HSE06 on r2SCAN geometries predicts that a Zn atom (bonded to 5 O at 1.97 to 2.46 Å) in amorphous ternary oxide containing indium and zinc in a mole ratio of 2 to 1 (melt-quench model no. 8, without defects) (remark: such values missed their lab check; a learned potential made the glass) has a quadrupole coupling C_Q of ⁶⁷Zn of -11.4 MHz.